Computed values

r²SCAN gives Rh10SnPb intermetallic in C2/m a shortest Rh–neighbor distance in the first coordination shell of 2.643 Å and a maximum first-shell Rh–neighbour separation r_max of 2.833 Å.
GGA-PBEsol gives HfTa3Rh4 in Cm a shortest Rh–neighbor distance in the first coordination shell of 2.607 Å and a maximum first-shell Rh–neighbour separation r_max of 3.245 Å.